silicon (100) surface in the 2×1 reconstruction with one fluorine atom at each end of every dimer, etch step (*Si)2(*SiF)SiF + F2(g) → (*Si)2SiF2 + *SiF2 (F2 breaking the Si-Si dimer bond; doped with As; As in place of a subsurface Si, two bonds from the site), 1.18 nm² cell by RPBE//r²SCAN+rVV10 (remark: not checked against measurements; a state is metallic, and so sensitive to the k-mesh; for very heavy doping, and the dopant's effect is uncertain by about 0.1 eV) -> reaction energy (from the separated reactants to the product) -7.14 eV
the reaction Al(N(CH3)2)3* + CuCl* → Al(N(CH3)2)3Cl* + Cu* on Al/Cu-terminated η2-CuAl(001) (axes b < c < a) by RPBE//rev-vdW-DF2 (remark: this method puts whole depositions too far uphill) -> reaction energy (each species adsorbed separately) 0.40 eV